| compound | symmetry | case | theory | remark | ω$_{max}$(Γ) [1/cm] |
|---|---|---|---|---|---|
| rhombohedral BaGa | R$\bar{3}$m | +3% uniaxial strain along [11-20], other dimensions held | r2SCAN | without LO-TO splitting | 208 |
| monoclinic BaGeAs$_2$O$_8$ | C2/m | +0.5% biaxial strain in the (001) plane | r2SCAN | without LO-TO splitting | 931 |
| Zn5Se3STe | Cm | - | PBEsol | without LO-TO splitting | 308 |
| orthorhombic Mg$_3$RhGa$_2$ | Immm | -2% uniaxial strain along [100] | HSE06 | doubtful: it relaxed to a cell whose proportions differ from the given one's by over 8%; without LO-TO splitting | 296 |
| rhombohedral KMg$_4$As$_3$ | R$\bar{3}$m | on the lattice of KMg4Sb3 | PET-MAD-S 1.6 (machine-learned potential) | without LO-TO splitting | 333 |
| tetragonal LaTiPt$_2$Zn | I$\bar{4}$m2 | +2.25% biaxial strain in the (100) plane | r2SCAN | without LO-TO splitting | 224 |
| alpha-PbO | - | +3% biaxial strain in the (110) plane, other dimensions held | r²SCAN+rVV10 | without LO-TO splitting | 415 |
| tetragonal VPd$_2$Zn | P4/mmm | on the lattice of VNi2Zn | HSE06 | without LO-TO splitting | 367 |
| rhombohedral In$_3$Ga$_2$P$_4$Sb | R3m | +0.8% biaxial strain in the (0001) plane | PBEsol | without LO-TO splitting | 349 |
| tetragonal Ti$_3$MnFe$_2$ | P4/mmm | at 8 GPa | r2SCAN | without LO-TO splitting | 393 |
| triclinic PdSe$_2$Br$_6$ | P$\bar{1}$ | - | r²SCAN+D3(BJ) | without LO-TO splitting | 278 |
| SrLa2S2H4 | I4/mmm | on the lattice of SrAc2S2H4 | PBEsol+D3(BJ)+SOC | without LO-TO splitting | 1015 |